{"compound": "alpha-quartz SiO2", "system": "Ag_i center", "method": "r²SCAN with HSE06 band edges", "remark": "a lower state may be missing; a further charge may be stable", "lowest stable charge [e]": -1}
{"compound": "hydroxylated monoclinic ZrO2(-111), with 4.5 bridging OH per nm²", "system": "HfCl4 adsorbed on a full inhibitor layer of butanethiol (bound by BuSH + OH* → C4H9S* + H2O; 3.0 per nm²), less one molecule per cell,, 1.33 nm² cell", "method": "transition-state theory on optB88-vdW//r²SCAN+rVV10", "remark": "not checked against measurements; with estimated vibrations", "Arrhenius activation energy of molecular desorption (250 °C) [eV]": 2.45, "log10 of the rate constant of molecular desorption in s⁻¹ (150 °C)": -11.9, "log10 of the rate constant of molecular desorption in s⁻¹ (250 °C)": -6.3, "log10 of the rate constant of molecular desorption in s⁻¹ (350 °C)": -2.5}
{"compound": "the reaction AlH2(N(CH3)3)* → AlH(N(CH3)3)* + H* on Al/Ir-terminated IrAl(110)", "method": "r²SCAN+rVV10//rev-vdW-DF2", "remark": "this method puts whole depositions too far uphill; a bond is so stretched that an adsorbate may be little more than its pieces", "reaction energy (each species adsorbed separately) [eV]": -0.31}
{"compound": "rhombohedral NbLiO3", "space_group": "R3c", "system": "Ta_i center", "method": "DD-RSH-CAM", "remark": "a lower state may be missing; spin-orbit coupling matters here, and is left out; less sure for a partly filled d or f shell; an unsure finite-size correction; the guest may have taken a host atom's site; this method missed its lab check", "transition level above valence band (+5/+4) [eV]": 4.81, "transition level below conduction band (+5/+4) [eV]": 1.49}